DFT results

Task: estimate the ωB97M-V/SMD//B3LYP-D4 with 12 explicit outer waters result for [Zn(NH2OH)(OH)(H2O)4]⁺ in aqueous solution (octahedral, singlet, ligand bound by 1 amine N, protonated at O on N; ligand, in any protonation state: hydroxylamine).
Answer: net intrinsic atomic orbital charge of the outer-sphere water molecules 0.21 e

Q: What does r²SCAN give for Ta at the (10-11)[1-210] symmetric tilt grain boundary in hcp Ru (areal solute density 1.52 atoms/nm²) (remark: this method missed its lab check)?
A: The segregation energy at the most favorable segregation site, referenced to the lowest-energy bulk Ru site (negative means segregation is favorable) is -0.37 eV.

Q: What does r²SCAN give for an O atom (bonded to 3 Ga; 3.70 Å from the defect) at interstitial H (charge -1; as a hydroxyl; nearest metals Ga at 2.5 Å, Zn at 2.5 Å, Ga at 2.6 Å, In at 3.0 Å and Zn at 3.4 Å) in amorphous In-Ga-Zn-O (In:Ga:Zn = 1:3:2) (remark: such values missed their lab check; a learned potential made the glass; metals trap two of the electrons, and in HSE06 such forms are almost never as stable as charge +1)?
A: The C_Q(¹⁷O) is 6.17 MHz and the asymmetry parameter of the nuclear quadrupole interaction is 0.19.

Q: What does ωB97M-V//ωB97X-D3(BJ) give for the gas-phase dissociative electron attachment e⁻ + (CF3CO)2O → CF3C(O)OCO⁻ (as loosely held pieces) + CF3 (parent molecule: trifluoroacetic anhydride) (remark: not checked against measurements)?
A: The minimum energy thermochemically required for the reaction at 0 K is -0.39 eV.

Q: What does ωB97M-V//ωB97X-D3(BJ) give for the gas-phase dissociative electron attachment e⁻ + CH2=CHCN → C2H3 + CN⁻ (parent molecule: acrylonitrile) (remark: not checked against measurements)?
A: The minimum energy thermochemically required for the reaction at 0 K is 1.72 eV.

Q: What does HSE06 give for Pca21-phase Hf0.5Zr0.5O2 doped with 3.12% Y and 3.12% Sc (cation-site basis) and containing 1.56% compensating O vacancies (O-site basis) (fully relaxed Hf15Zr15YScO63 supercell, one special quasi-random structure) (remark: not checked against measurements)?
A: The orientationally averaged ε∞ is 4.49.

Q: What does HSE06 give for Fe_Si in sinoite (disilicon dinitride oxide) (ground-state structure at each charge state q) (remark: not checked against measurements)?
A: The (−2/−1) defect level above the top of the valence band is 4.64 eV, the dε(-1/-2)/dP, referenced to the VBM is 25 meV/GPa and the ∂(E_CBM − ε(-1/-2))/∂P is 33 meV/GPa.

Q: What does r²SCAN give for the Al adatom on Al-terminated C2/m CuAl(110) (ideal cut, lowest-energy termination, cell with β = 125°) (remark: not checked against measurements; this ideal face wouldn't be stable in equilibrium; the path runs obliquely to this direction)?
A: The hTST prefactor for jumps across [1-10] is 8.0 THz and the modulus of the imaginary normal-mode frequency at the saddle-point configuration, across [1-10] is 1.4 THz.

Q: What does HSE06 ΔSCF on r2SCAN+rVV10 geometries give for a C atom (bonded to 2 H, O and C; one of 5 alike) of intact adsorbed Ta(OEt)5 on α-cristobalite SiO2(101) with 4.9 single silanols per nm² (coverage 0.61 per nm²) (remark: not checked against measurements)?
A: The core-level C 1s binding-energy shift (relative to C bonded to 2 H, O and C in gaseous Ta(OEt)5) is -0.31 eV.

Q: What does r2SCAN+rVV10 give for Ru adatom on free-standing h-BN monolayer containing a four-atom nanopore (one N and its three nearest neighbours) with O in place of its 6 rim atoms (adsorption configuration, supercell of 68 atoms excluding the adatom)?
A: The highest occupied molecular orbital (HOMO) energy with respect to the vacuum on the atom's side of the sheet is -3.99 eV and the bottom empty electronic level, measured from the vacuum level on the side where the atom sits is -2.70 eV.

Task: estimate the LAK on r2SCAN geometries result for an O atom (bonded to 3 In and 1 Ga; 3.43 Å from the defect) at interstitial H (charge +1; as a hydroxyl; nearest metals Zn at 2.4 Å, Ga at 2.5 Å, In at 2.6 Å, In at 2.9 Å and Ga at 3.0 Å) in amorphous In-Ga-Zn-O (In:Ga:Zn = 3:2:1) (remark: such values missed their lab check; a learned potential made the glass).
Answer: C_Q(¹⁷O) -2.32 MHz

Task: estimate the r2SCAN + Landauer transport result for Cl segregated to the Σ17 (530)[001] symmetrical tilt grain boundary in body-centered cubic Mo (occupying Mo lattice sites, 1.15 solutes per nm²) (remark: this method missed its lab check on pure metals' clean boundaries; may not be converged).
Answer: change in specific resistance relative to the clean grain boundary 0.039 fΩ m², specific resistance 0.900 fΩ m², mean reflection coefficient for electrons 51.9 % and Landauer conductance per unit cross-sectional area 0.5764 ×10¹⁵ S/m²

Q: What does CCSD(T)//PBE0-D3(BJ) give for the gas-phase reaction TiCl(NH2)3 → Ti(NH2)3 + Cl?
A: The bond dissociation enthalpy (BDE) at 298 K is 443.4 kJ mol⁻¹.

Task: estimate the ωB97M-V//ωB97X-D3(BJ) result for the gas-phase dissociation Sb(OMe)2 → Sb(OMe) + OCH3 (remark: not checked against measurements).
Answer: dissociation energy at 0 K 2.83 eV

Task: estimate the optB88-vdW//rev-vdW-DF2 result for the surface reaction MoO2Cl2(a) → MoOCl2(a) + O(a) on the Si termination of tetragonal MoSi2(112) in the presence of 7.3 preadsorbed O atoms per nm² (cell cross-section 1.24 nm^2) (remark: the same calculation in rev-vdW-DF2 missed its lab check on clean surfaces' barriers; the layer has a lower arrangement that the search missed; the surface itself rearranges; may include a further rebuilding of the surface; only an estimate, as no saddle converged).
Answer: Ea,app (from the gas-phase reactant) -3.30 eV

Task: estimate the r2SCAN+rVV10 result for a single Ru adatom on Ir(111) (unreacted with the surface) (remark: this method missed its lab check).
Answer: energy released on adsorbing a free atom from vacuum (positive if exothermic) 4.95 eV

Task: estimate the ωB97M-V//ωB97X-D3(BJ) result for the gas-phase dissociation Mo(iPrCp)H2⁺ (rearranged) → Mo(iPrCp)H + H⁺ (remark: not checked against measurements; a ground state's spin is unsure).
Answer: reaction energy for dissociation at 0 K 9.96 eV

Task: estimate the LAK + Boltzmann transport with a constant relaxation time result for ZrNiBi (F-43m) (relaxed using the r2SCAN functional) (remark: the same calculation in r2SCAN missed its lab check on Hall coefficients for a constant mean free path).
Answer: ordinary RH at 295 K (low-field limit, negative if electron-like) -3.06 ×10⁻¹⁰ m³/C

Q: What does B2GP-PLYP-D3(BJ)//ωB97X-D3(BJ) give for the gas-phase dissociation AlH2(NEtMe) → AlH2 + NEtMe (remark: not checked against measurements)?
A: The dissociation energy at 0 K is 4.04 eV.

Q: What does r2SCAN-D4//PBE0-D3(BJ) give for the gas-phase reaction Mo(NMe2)4 + H2O → Mo(NMe2)3(OH) + HNMe2 (remark: not checked against measurements)?
A: The heat of reaction at 298 K (ΔH, negative if exothermic) is -5.4 kJ mol⁻¹.

Task: estimate the r2SCAN+rVV10 result for MeOH adsorbed on fluorinated α-Al2O3(0001), with 15.3 bridging F per nm² (coverage 0.73 per nm², intact).
Answer: net charge of the adsorbed species by Bader partitioning 0.02 e and change in vacuum level on adsorption -0.28 eV

Q: What does optB88-vdW//rev-vdW-DF2 give for adsorbed Ti(NH)F4 on N/Ti-terminated TiN(100) (remark: the same calculation in rev-vdW-DF2 missed its lab check)?
A: The formation energy relative to Ti(s), HF(g), NH3(g) and H2(g) is -9.57 eV.

Task: estimate the ωB97M-V without VV10//ωB97X-D3(BJ) result for gaseous SeH(OEt) (name: ethoxohydridoselenium).
Answer: total dipole moment 1.42 D

Task: estimate the r2SCAN+rVV10//PBE0-D3(BJ) result for the gas-phase reaction Ir(acac)3 → Ir(acac)2(CH3) + CH3C(O)CHCO (acac: acetylacetonate) (remark: the same calculation in ωB97M-V missed its lab check on main-group barriers; a bond opens before this saddle, over an unknown barrier).
Answer: enthalpy of activation at 298 K for a single step 350.3 kJ mol⁻¹

Q: What does r²SCAN give for V_O–2F complex near the interface of a-HfO2 on a-In2O3 (depth in a-HfO2 = 0.0 Å, relative to interface 1) (remark: one site in one model; a lower structure may be missing; includes a wider rearrangement of the stack; not checked against measurements)?
A: The E_bind(2 F) referenced to free atoms, positive for binding, at EF = EV of a-In2O3 is 6.87 eV, the total detachment energy of 2 F to free atoms, Fermi level at midgap of amorphous In2O3 is 7.99 eV and the total energy gain from adding 2 free F atoms, with the Fermi level at the bottom of the conduction band of amorphous In2O3 is 9.12 eV.

Task: estimate the ωB97M-V/SMD//B3LYP-D4 result for ZrF3-NHZr(OH)3 (solvent: water) (dash indicates the target bond, before onset of attack).
Answer: Zr(central)–N(leaving) Wiberg index 1.05, IAO-derived charge of the zirconium center 1.94 e, intrinsic atomic orbital (IAO) charge of the departing nitrogen -1.04 e, E_HOMO -9.809 eV and lowest unoccupied molecular orbital (LUMO) energy (state may be diffuse) 0.483 eV

Q: What does r²SCAN give for Pca2₁ Hf0.5Zr0.5O2 with 6.25% Al on cation sites, compensated by vacancies on 1.56% of O sites (biaxially strained (+1%) (111) film, single Hf15Zr15Al2O63 SQS, coherent polarization reversal by exchange of the polar and nonpolar spacer layers) (remark: not checked against measurements; another path to the same state is lower)?
A: The polarization switching barrier is 43.4 meV per formula unit.

Q: What does CCSD(T) with measured sublimation enthalpies and rev-vdW-DF2's formation energy of the solid give for the reaction Nb(CH3)3Cl2(g) + 3 SiH4(g) → NbSi2(s) + SiCl2(g) + 9/2 H2(g) + 3 CH4(g)?
A: The ΔH(298 K) of reaction is -3.94 eV.

Q: What does LAK on r2SCAN geometries give for an O atom (bonded to 2 In and 2 Zn; 2.63 Å from the defect) at an O vacancy (charge 0; the missing O was bonded to 4 In; nearest metals In at 1.7 Å, In at 1.9 Å, In at 2.1 Å, In at 2.6 Å and Zn at 3.2 Å) in amorphous In-Ga-Zn-O (In:Ga:Zn = 5:1:3) (remark: such values missed their lab check; a learned potential made the glass; it may ionize in a larger cell)?
A: The C_Q(¹⁷O) is 1.25 MHz.

Q: What does r2SCAN+rVV10 give for polar orthorhombic (Pca21) HfO2 with Al on 6.25% of the cation sites, Sc on 6.25% of the cation sites and compensating vacancies on 3.12% of the O sites (stress-free, one quasi-random Hf28Al2Sc2O62 cell, single domain, axis 1 the long one and 3 along the polarization as counted from fluorite) (remark: not checked against measurements; functionals disagree widely)?
A: The piezoelectric stress coefficient e33 is 0.41 C/m2.

Task: estimate the DD-r2SCAN result for V_Si in zinc blende SiGe (F-43m) (ordered-alloy cell, N↑ − N↓ equivalent to 2 μB with defect charge -2 and 1 μB with defect charge -3) (remark: the spin is unsure; such values missed their lab check).
Answer: Franck–Condon shift dFC in charge state -2, from the geometry of charge state -3 0.12 eV, Huang–Rhys factor in charge state -2, starting from the geometry of charge state -3 8.8, accepting-mode phonon energy ħΩ for charge state -2, along the -2/-3 configuration coordinate 14 meV, Franck–Condon shift dFC in charge state -3, from the geometry of charge state -2 0.13 eV, Huang–Rhys factor in charge state -3, starting from the geometry of charge state -2 9.2 and accepting-mode phonon energy ħΩ for charge state -3, along the -2/-3 configuration coordinate 14 meV

Q: What does B2GP-PLYP-D3(BJ)//ωB97X-D3(BJ) give for gaseous InH(NH2) (name: amidohydridoindium) (remark: not checked against measurements)?
A: The IP_vert is 7.75 eV and the vertical first electron affinity is 1.03 eV.